Calculated properties

NiAs-type NbS
functional: PBEsol
density of states within about 0.4 eV of the Fermi level: 0.608 states/eV per atom

TaPt6Al [P4/mmm, No. 123], Ge_Al, sublattice concentration 1/4
functional: PBEsol
density of states within about 0.4 eV of the Fermi level: 0.393 states/eV per atom

MoP [P3m1, No. 156], Hf_Mo, sublattice concentration 1/18
functional: HSE12
density of states within about 0.4 eV of the Fermi level: 0.318 states/eV per atom

Nb2CrMn [P4/mmm, No. 123], Vac_Cr^{×}, 32 atoms per supercell
functional: r2SCAN+rVV10
density of states within about 0.4 eV of the Fermi level: 0.751 states/eV per atom

Ru2Al3 [I4/mmm, No. 139], Ni_Al (next to 9 Al and 5 Ru), sublattice concentration 1/27
functional: r2SCAN+rVV10
density of states within about 0.4 eV of the Fermi level: 0.403 states/eV per atom

MnFe4B2P [Fmmm, No. 69], Cl_P, sublattice concentration 1/4
functional: PBEsol
density of states within about 0.4 eV of the Fermi level: 0.854 states/eV per atom
spin polarisation near the Fermi level: -24.38 %
net spin moment of the cell: 32.49 μB
largest spin moment on one atom: 1.959 μB

Fe3Co2Ga3 [R3m, No. 160], Co_Fe^{×} (next to 6 Co, 1 Fe and 7 Ga), 48 atoms per supercell
functional: r2SCAN
remark: doubtful
density of states within about 0.4 eV of the Fermi level: 0.693 states/eV per atom
spin polarisation near the Fermi level: -1.92 %
net spin moment of the cell: 1.317 μB
largest spin moment on one atom: 2.963 μB

MoNi2Si3 [Pmc21, No. 26], Vac_Ni^{×} (next to 3 Mo, 2 Ni and 5 Si), 24 atoms per supercell
functional: vdW-DF-cx
density of states within about 0.4 eV of the Fermi level: 0.308 states/eV per atom

HfTaGe [I4/mmm, No. 139]
functional: N12
density of states within about 0.4 eV of the Fermi level: 0.472 states/eV per atom

W5Mo7 [P2/m, No. 10], W_Mo^{×} (site 4 of 4), 24 atoms per supercell
functional: PBEsol
density of states within about 0.4 eV of the Fermi level: 0.573 states/eV per atom

HfZrIr4Zn2 [P4/mmm, No. 123], Vac_Zr^{×}, 32 atoms per supercell
functional: HSE06
density of states within about 0.4 eV of the Fermi level: 0.245 states/eV per atom

SrPtGa [P-6m2, No. 187], C_i^{×}, 24 atoms per supercell
functional: HSE06
density of states within about 0.4 eV of the Fermi level: 0.454 states/eV per atom